Formula	Symmetry	System	Theory	Remark	Result
MgSc2Pt2(100) surface	P4/mbm	14.9 Å film	r2SCAN	-	computed band gap 0.00 eV
Hf3FePt12	P4/mmm	neutral platinum vacancy (site 5 of 5), 32-atom cell	rMS-RPBEl	-	average DOS within approximately ±0.4 eV of the Fermi level 0.417 states/eV per atom; degree of spin polarisation around E_F -14.61 %; net spin magnetisation per cell 9.428 Bohr magnetons; maximum local spin moment 3.563 Bohr magnetons
PdCuSn4	Fmmm	-	r2SCAN	-	unit-cell edge length a 9.356 Å; b lattice parameter 9.356 Å; c-axis lattice parameter 11.67 Å
AgCu2Ga2	P4/mbm	platinum-for-copper substitution, 1 in 12	r2SCAN	-	substitution energy -1.33 eV
TaMo2N3(10-10) surface	P-31m	4.3 Å film	PBEsol	-	average DOS within approximately ±0.2 eV of the Fermi level 0.579 states/eV per atom
Ba3MgGe2	Ibam	-	r2SCAN+D3(BJ)	-	computed band gap 0.23 eV
BaCu2Al(010) surface	Pmmn	6.9 Å film	vdW-DF2	-	vacuum work function 3.24 eV
Ru2NiAg	Cmmm	indium-for-ruthenium substitution, 1 in 18	PBEsol	-	average DOS within approximately ±0.4 eV of the Fermi level 1.355 states/eV per atom
SrCaCu2P2	P-3m1	neutral calcium on the copper site, 24-atom cell	AM05	-	average DOS within approximately ±0.4 eV of the Fermi level 0.318 states/eV per atom
ZrPd5Ag2	I4/mmm	(100) surface, 6.0 Å film	HSE06	doubtful: it includes the strain energy of another functional's geometry	surface energy γ 1.50 J m⁻²
Ti4NbAl5	Cm	-	PBEsol	-	average DOS within approximately ±0.4 eV of the Fermi level 0.773 states/eV per atom
Ni3N	P6322	(11-20) surface, 4.5 Å film	GAM	-	computed band gap 0.00 eV
SrZrGeO5	C2/c	neutral Sr vacancy, 32-atom cell, from the pure elements	PBEsol	-	formation enthalpy 10.01 eV
CoRh3As4S4	R3	-	HSE06	-	absorption edge at α = 10 μm⁻¹ 2.365 eV; optical reflectivity at a wavelength of 589 nm 39.46 %; refractive index n (λ = 589 nm) 4.379; Im(ñ) at 589 nm 0.010; refractive index n (λ = 193 nm) 2.147; Im(ñ) at 193 nm 2.372
PdF3 (palladium trifluoride)	R-3c	neutral palladium vacancy, 32-atom cell, Pd-rich	LDA	doubtful: it includes the strain energy of another functional's geometry	formation enthalpy 3.83 eV
Sr2NiSi3	Pmm2	neutral silicon vacancy (next to 2 Ni and 1 Si), 24-atom cell, from the pure elements	HSE06	doubtful: it includes the strain energy of another functional's geometry	formation enthalpy 2.10 eV